BGdO3 (space group P21) was studied in r2SCAN+rVV10, where its calculated density equals 6.17 g/cc, its energy relative to the most stable decomposition products equals 47 meV/atom and its cohesive energy equals 7.14 eV/atom.